formula  space group  case  method  remark  hole mass (harmonic mean over directions) [m_e]
C2Cl4N3P  Cmcm, orthorhombic  at 1.5 gigapascals  TASK  doubtful  1.851